First-principles data

Within r²SCAN+rVV10, a single Cu adatom on monolayer h-BN is found to have a distance to the nearest N atom (at its lowest site) of 2.10 Å, a height above the clean surface's outermost atom (at its lowest site) of 2.17 Å, a Bader charge (at its lowest site) of 0.01 e and a magnitude of its Hirshfeld spin moment (at its lowest site) of 0.82 μB.
a single Al atom adsorbed on TiN(111) with a monolayer of NH in the positions the next N layer would occupy was studied in r²SCAN+rVV10 (remark: an idealized termination), where its distance to the nearest N atom (at its lowest site) equals 1.95 Å, its height above the clean surface's outermost atom (at its lowest site) equals 0.17 Å, its Bader charge (at its lowest site) equals 1.45 e and its magnitude of its Hirshfeld spin moment (at its lowest site) equals 0.32 μB.
Within r²SCAN+rVV10, a single Au adatom on bare GaN(10-10) is found to have a distance to the nearest N atom (at its lowest site) of 2.21 Å, a height above the clean surface's outermost atom (at its lowest site) of 1.69 Å, a Bader charge (at its lowest site) of -0.12 e and a magnitude of its Hirshfeld spin moment (at its lowest site) of 0.55 μB.
a single W atom adsorbed on the pristine β-Mo2N(001) surface was studied in rev-vdW-DF2, where its distance to the nearest N atom (at the easiest hop's saddle) equals 2.27 Å, its height above the clean surface's outermost atom (at the easiest hop's saddle) equals 1.40 Å, its Bader charge (at the easiest hop's saddle) equals 0.13 e and its magnitude of its Hirshfeld spin moment (at the easiest hop's saddle) equals 0.00 μB.